Computed values

compound  functional  remark  result
Cmcm CaPtO3(010) on P-6m2 GaSe(0001)  r²SCAN+rVV10 with HSE06 band edges  -  valence band lineup (CaPtO3 measured from GaSe) 0.618 eV; conduction band lineup (CaPtO3 measured from GaSe) 1.95 eV
F-43m GaN(110) on Pbcm TlF(100)  r²SCAN+rVV10 with HSE06 band edges  -  valence band lineup (GaN measured from TlF) 0.323 eV; conduction band lineup (GaN measured from TlF) -0.168 eV
indium nitride (10-10) [P6_3mc]/samarium oxysulfide (0001) [P-3m1] heterointerface  r²SCAN+rVV10 with HSE06 band edges  4f levels left out  valence band lineup (InN measured from Sm2O2S) 0.726 eV; conduction band lineup (InN measured from Sm2O2S) -2.52 eV
P212121 As2O5(100) on I4/mmm La2O2Te(103)  r²SCAN+rVV10 with HSE06 band edges  -  valence band lineup (As2O5 measured from La2O2Te) -3.10 eV; conduction band lineup (As2O5 measured from La2O2Te) -1.93 eV